Simulation summary

Compound; Space group; System; Functional; Remark; Result
IrZn2; P-62m; -; DFT (PBEsol); -; "ρ 12.75 g/cm^3; average distance from each atom to its closest neighbor 2.576 Å; a-axis length 7.166 Å; unit-cell parameter c 2.837 Å; mean radius of the first coordination shell around the zinc site 2.743 Å"
InAl4P4Sb; R3m; -; PET-OMat-S (machine-learned potential); -; bulk elastic modulus 67 GPa
InB4As2P3; #160; -; MACE-MPA-0 (machine-learned potential); doubtful: it relaxed to a cell whose proportions differ from the given one's by over 8%; bulk elastic modulus 115 GPa
BaSrZnB2O6; #8; -; MACE-MPA-0 (machine-learned potential); -; "GH 35.00 GPa; E_VRH 89.51 GPa; polycrystalline Poisson's ratio ν (Hill average) 0.279; polycrystalline P-wave velocity 4.891 km/s; polycrystalline transverse sound velocity 2.709 km/s; Debye temperature derived from elastic moduli 383.0 K"
CoCu5; #123; keeping the CoPt5 lattice; DFT-LDA; -; "N(E) within ~0.2 eV of EF 0.794 states/eV per atom; spin polarization near EF -56.32 %; maximum site-projected spin moment 1.773 μB"
BaCaN12; Pm; -; PET-OMat-S (machine-learned potential); -; formation energy -0.24 eV atom⁻¹
Ga2TiO5; Cmcm; -; hybrid DFT (HSE06); doubtful: it includes the strain energy of another functional's geometry; formation energy -2.39 eV atom⁻¹
NiCo2Pd; P4mm; -; DFT (r2SCAN); without LO-TO splitting; top zone-centre optical mode 267 cm^-1
lithium aluminum ditelluride; #164; -; DFT (r2SCAN); -; direction-averaged hole mass mh (harmonic mean) 0.357 m₀
Ta2AlC MAX phase; #194; -; DFT (PBEsol); without LO-TO splitting; top zone-centre optical mode 682 cm^-1
Cd3SnSeTe3; #160; -; hybrid DFT (HSE06); -; formation energy -0.46 eV atom⁻¹
MgGd3O; Pm-3m; -; N12; not the ground state; magnetic moment per atom 4.16 μB/atom
VNbMo4; P-3m1; -; hybrid DFT (HSE06); -; lowest zone-centre optic mode frequency (negative when imaginary) 195.9 cm^-1
WMo3; #71; -; DFT (r2SCAN); -; electrical resistivity at 300 K 5.6 micro-ohm cm
OsTlOCl4; #12; -; r2SCAN+rVV10; -; "a-axis length 11.85 Å; b-axis lattice constant 3.682 Å; unit-cell parameter c 7.298 Å; ρ 6.092 g/cm^3; average distance from each atom to its closest neighbor 2.310 Å; β (conventional cell) 108.9 degrees"
LuSbS4; #15; -; SevenNet-0 (machine-learned potential); -; formation energy -0.81 eV atom⁻¹